[MACE-MPA-0 (machine-learned potential)] Co3Fe7NiPd3 (#99): elastic constant C44 = 110.6 GPa